Calculated properties

amorphous InGaZnO4 with a low mass density of 5.53 g cm⁻³, O atom (bonded to 1 Ga and 3 Zn; 3.63 Å from the defect) at an O vacancy (charge +2; the missing O was bonded to 1 Ga and 2 Zn; nearest metals Zn at 2.2 Å, Ga at 2.3 Å, Zn at 2.5 Å, Zn at 3.1 Å and Ga at 3.7 Å) by r2SCAN (remark: not checked against measurements; a learned potential made the glass; without the cell's charged background, about 0.2 eV higher per unit of positive charge; with the core hole its sign may differ) → initial-state ΔBE(O 1s) vs. the O mean in the defect-free film 0.44 eV, initial-state O 1s core-level shift (CLS) from the same atom's binding energy in the pristine structure -0.05 eV